1. polar Pca2_1 ZrO2(001) slab between the (110) faces of two tungsten electrodes shorted together, 8 cation planes thick, bcc W strained to fit the film, abrupt single-domain model, polarization counted from cubic fluorite, with 1/2 H added for each outermost cation at its top interface, polarized away from the top interface: RPBE on r2SCAN+rVV10 geometries (remark: not checked against measurements; includes any change in the interface's reconstruction) uncorrected ΔEH vs. stoichiometric interface and H2 (0 K) -0.24 eV per H added
2. short-circuited RuO2(100)/Pca2_1-Hf0.5Zr0.5O2(001)/RuO2(100) heterostructure with each electrode terminated by its O plane, 8 cation planes thick, ordered alloy, rutile RuO2 strained to fit the film, abrupt single-domain model, polarization counted from cubic fluorite, with 1/2 H added for each outermost cation at its top interface, polarized away from the top interface: r2SCAN+rVV10 (remark: not checked against measurements; an energy is sensitive to spin; the reference film became distorted at an interface; includes any change in the interface's reconstruction) uncorrected ΔEH vs. stoichiometric interface and H2 (0 K) -1.39 eV per H added